r2SCAN gives MgHgSeTe (Pmm2) a lowest optical phonon at the zone centre (negative if imaginary) of 26.61 cm⁻¹.